First-principles data

| formula | case | method | remark | harmonic O–H stretch wavenumber [cm⁻¹] | O-H bond length [Å] | Bader charge of H [e] |
|---|---|---|---|---|---|---|
| interstitial H in amorphous In-La oxide (In:La = 5:1) | charge +1, as a hydroxyl whose O is bonded to In at 2.15 Å, In at 2.28 Å, In at 2.29 Å, with the next O 1.58 Å from H | r2SCAN | a learned potential made the glass; this method's wavenumbers just missed their lab check | 2710 | 1.016 | 0.63 |
| interstitial H in amorphous In-Ga-Sn oxide (In:Ga:Sn = 1:1:1) | charge -1, as a hydroxyl whose O is bonded to Sn at 2.16 Å, In at 2.30 Å, In at 2.38 Å, with the next O 2.04 Å from H | r2SCAN | a learned potential made the glass; this method's wavenumbers just missed their lab check | 3432 | 0.982 | 0.60 |
| H interstitial in amorphous Al-Sn-Zn-O (Al:Sn:Zn = 1:2:4) | charge -1, as a hydroxyl whose O is bonded to Zn at 1.96 Å, Sn at 2.11 Å, with the next O 1.68 Å from H | r2SCAN | a learned potential made the glass; this method's wavenumbers just missed their lab check | 3243 | 0.987 | 0.61 |
| interstitial H in amorphous In-Al-Zn oxide (In:Al:Zn = 3:1:2) | charge -1, as a hydroxyl whose O is bonded to Zn at 1.92 Å, In at 2.21 Å, with the next O 1.88 Å from H | r2SCAN | a learned potential made the glass; this method's wavenumbers just missed their lab check | 3422 | 0.981 | 0.61 |
| H interstitial in amorphous In-Si-Zn-O (In:Si:Zn = 3:1:2) | charge +1, as a hydroxyl whose O is bonded to Zn at 2.14 Å, In at 2.18 Å, In at 2.18 Å, with the next O 1.69 Å from H | r2SCAN | a learned potential made the glass; this method's wavenumbers just missed their lab check | 3047 | 1.001 | 0.62 |
| hydrogen interstitial defect in a-Sn-Zn-O, Sn/Zn = 1/1 | charge -1, as a hydroxyl whose O is bonded to Sn at 2.01 Å, Sn at 2.20 Å, with the next O 1.81 Å from H | r2SCAN | a learned potential made the glass; this method's wavenumbers just missed their lab check | 3283 | 0.990 | 0.65 |
| interstitial H in amorphous In-Ti oxide (In:Ti = 5:1) | charge -1, as a hydroxyl whose O is bonded to In at 2.10 Å, In at 2.13 Å, with the next O 1.64 Å from H | r2SCAN | a learned potential made the glass; this method's wavenumbers just missed their lab check | 2992 | 1.000 | 0.62 |
| hydrogen interstitial defect in a-In-W-O, In/W = 5/1 | charge -1, as a hydroxyl whose O is bonded to In at 2.19 Å, In at 2.23 Å, In at 2.30 Å, with the next O 2.29 Å from H | r2SCAN | a learned potential made the glass; this method's wavenumbers just missed their lab check | 3760 | 0.965 | 0.59 |